r2SCAN gives orthorhombic Cs2BiClF4 in Amm2, orthorhombic a formation enthalpy of -2.62 eV/atom.
PBE predicts that cubic Nb2ReRu in Fm-3m, cubic has a ρ of 12.13 g/cm3, an energy relative to the most stable decomposition products of 1 meV per atom, a cohesion energy of 7.38 eV/atom and a density of states at the Fermi level of 0.77 per eV per atom.